Calculations on inward migration of F at the Si-terminated h-MoSi₂(101̄1) surface (the most weakly bound atom of an adsorbed layer of 5.6 F atoms/nm² (4 per cell), with the others left on the surface, from its most stable site on the surface to that up to 2.15 Å deep) with rev-vdW-DF2 (remark: not checked against measurements; rough, as the saddle is mainly a motion of other atoms; the saddle leads to a state with another adatom moved) yield a barrier zero-point correction ΔZPE of -0.01 eV and a preexponential factor A at 300 °C of 2.5e+12 s⁻¹.